Computed values

[HSEsol+SOC] Co₂NiPtB₄ [Cm, #8]: DOS near EF (about ±0.4 eV) = 0.264 states/eV per atom
[DFT-HSE06] NiAs-type ScTe [P63/mmc], Ag substituting for Sc, 1 in 18: DOS near EF (about ±0.4 eV) = 0.504 states/eV per atom
[MGGAC] FeB-type TiSi, Ag(Si), sublattice concentration 1/16: DOS near EF (about ±0.4 eV) = 0.469 states/eV per atom
[HSEsol] ordered WGe₀.₂Si₁.₈ [I4mm, #107], Ti(W) (site 3 of 5), with 20% titanium: DOS near EF (about ±0.4 eV) = 0.158 states/eV per atom
[DFT-r2SCAN] β-Cr₂N [P3̄1m, #162], B(N) (site 1 of 2), with 11.1% boron (remark: doubtful): DOS near EF (about ±0.4 eV) = 0.622 states/eV per atom, near-EF spin polarization = -27.34 %, total spin moment ms of the cell = 6.421 μB, largest single-site spin moment (m_max) = 2.366 μB
[HSE12s] HfPdCu [P4/nmm, #129]: DOS near EF (about ±0.4 eV) = 0.273 states/eV per atom
[HSE06+D3(BJ)] YCu₂Sb₂S₂O₄ [I4/mmm, #139], Sb(Cu)⁰, 44-atom host supercell: DOS near EF (about ±0.4 eV) = 0.163 states/eV per atom
[DFT-PBEsol] Y₂AuIn₈ [Cmmm, #65]: DOS near EF (about ±0.4 eV) = 0.415 states/eV per atom